DFT results

formula; symmetry; case; functional; remark; formation enthalpy [eV atom⁻¹]
Ta3Nb8; C2/m, #12; -; SOGGA; doubtful: it includes the strain energy of another functional's geometry; 0.0
La5AgIn4; P4/mmm, #123; -; r²SCAN+SOC; doubtful: it includes the strain energy of another functional's geometry; -0.6
TiCoGe; Pnma, #62; -; LDA; doubtful: it includes the strain energy of another functional's geometry; -0.7
Bi2Sb4SeTe8; C2/m, #12; free-standing 2D crystal, 1 layer; SG4; doubtful: it includes the strain energy of another functional's geometry; -0.1
TaNb2VN4; P3m1, #156; -; MACE-MPA-0 (machine-learned potential); -; -1.0
ordered W0.4Mo0.6S0.8Se1.2; Cm, #8; free-standing 2D crystal, 1 layer; PET-OMat-S+D3(BJ) (machine-learned potential); -; -0.7
RuSn2; I4/mcm; -; PET-MAD-S 1.6 (machine-learned potential); -; -0.1
HfZr2CN2; I4/mmm, #139; -; HSE06; doubtful: it includes the strain energy of another functional's geometry; -1.6